DFT results

CHCHCHCCHCH on the (100) surface of rhodium was studied in rev-vdW-DF2, where its shortest C-Rh distance (adsorbate C, surface Rh) equals 1.97 angstrom and its longest C-C bond length in the adsorbate equals 1.45 angstrom.